Q: What does r2SCAN meta-GGA give for the (01-12) facet of Ti3MnCu2S8 [#166] (terminated by MnTiS4 over Cu and, on the other side, terminated by Cu over Ti2S4)?
A: The mean surface energy is 0.53 J/m² and the mean tensile surface stress averaged over directions is 0.7 N/m.

Task: estimate the r2SCAN meta-GGA result for the (0001) facet of hexagonal erbium disilicide (terminated by Er over 2 Si and, on the other side, terminated by 2 Si over Er).
Answer: mean surface energy 1.39 J/m² and mean tensile surface stress averaged over directions 1.9 N/m

Q: What does r2SCAN meta-GGA give for the (100) facet of MnSr3N4 [#1] (terminated by Sr over 2 N and, on the other side, terminated by Sr over N and Sr)?
A: The mean surface energy is 0.83 J/m² and the mean tensile surface stress averaged over directions is 0.7 N/m.

Q: What does r2SCAN meta-GGA give for the (10-10) facet of AgTmSi [#189] (terminated by half a layer of Ag over Si and, on the other side, terminated by half a layer of Ag over AgTmSi)?
A: The mean surface energy is 1.61 J/m² and the mean tensile surface stress averaged over directions is 0.8 N/m.

Task: estimate the r²SCAN+rVV10 result for the (110) facet of SnAuAs [#5] (terminated by half a layer of Sn over As and, on the other side, terminated by half a layer of Sn over Au).
Answer: mean surface energy 0.91 J/m² and mean tensile surface stress averaged over directions 0.4 N/m

Q: What does r2SCAN meta-GGA give for the (101) facet of Rh2PrGe2 [#139] (terminated by Pr over Rh and, on the other side, terminated by Rh over Ge)?
A: The mean surface energy is 1.61 J/m² and the mean tensile surface stress averaged over directions is 1.1 N/m.

Task: estimate the r2SCAN meta-GGA result for the (013) facet of hexavanadium tridecaoxide [#69] (terminated by O over O and O and, on the other side, terminated by O over O and VO).
Answer: mean surface energy 1.07 J/m² and mean tensile surface stress averaged over directions 0.5 N/m

Q: What does r2SCAN meta-GGA give for the (100) surface of Hf2MnCo [P4/mmm] (ending in 2 Hf over MnCo and, on the other side, ending in MnCo over 2 Hf)?
A: The mean surface energy is 2.17 J/m² and the mean tensile surface stress averaged over directions is 1.6 N/m.